First-principles data

compound & symmetry & system & theory & computed band-gap energy [eV] \\
\hline
monoclinic ordered Sn$_{0.25}$Ge$_{0.75}$O$_{2}$ & C2/m & on the lattice of SnSi3O8 & HSEsol & 4.8 \\
tetragonal Hf$_{2}$ZrSiO$_{8}$ & P$\bar{4}$m2 & at 1.5 GPa & GGA-PBE & 1.7 \\